First-principles data

the Sn cluster of 3 atoms on β-Si3N4(10-10) carrying 4.5 NH2/nm² and 4.5 NH/nm² (most stable structure located, not reacted with the substrate) was studied in DFT (PBEsol) (remark: the same calculation in r2SCAN+rVV10 missed its lab check; may include a change of the surface itself; the program warned about an electronic state), where its cluster binding energy per atom with respect to atoms in vacuum (> 0 if bound) equals 2.38 eV.